First-principles data

At the r2SCAN+rVV10 level, MoMgBa2O6 (Fm-3m) shows a volume of 13 Å³ per atom. According to r2SCAN meta-GGA, Ti2Al3LiO9 (P-3) has a ΔEf of -3.2 eV atom⁻¹. According to r2SCAN meta-GGA, the (10-10) surface of La3CuGaS7 (P63) has an ionization energy of 4.8 eV. At the r2SCAN meta-GGA level, Mg3TeO6 (R3) shows a magnetic moment per atom of 0.0 μB/atom. According to DFT (PBE), the (311) surface of spinel Ni3S4 (spin-paired calculation) has a surface formation energy of 0.7 J/m^2. According to the Bethe-Salpeter equation (on r2SCAN's bands), beta-ZrNCl (gap: HSE06) has an Eb^BSE (lowest singlet exciton) of 0.425 eV and a singlet–triplet energy gap ΔEST of 41.0 meV. According to r2SCAN meta-GGA, ZnIrLaGe2 (P4/nmm) has a magnetic moment per atom of 0.0 μB/atom. At the r2SCAN meta-GGA level, TiIn2O5 (C2/m) shows a ρ_calc of 6.20 g cm⁻³, an energy above the convex hull of competing phases of 17 meV/atom and an energy of cohesion of 5.35 eV atom⁻¹. In experiments on TiIn2O5 (Pnma), the density is 6280 kg/m³.